Simulation summary

With hybrid DFT (HSE06), we obtain for a Co4AgAl5(110) slab (P4/mmm, #123) (6.0 Å thick) a density of states within about 0.2 eV of the Fermi level of 0.433 states/eV per atom.

With vdW-DF-C09, we obtain for neutral V(Zn) in ScZnGaO4 (R3m, #160) (supercell size: 28 atoms, reference: pure elements) (remark: doubtful: it includes the strain energy of another functional's geometry) a formation energy of 6.5 eV.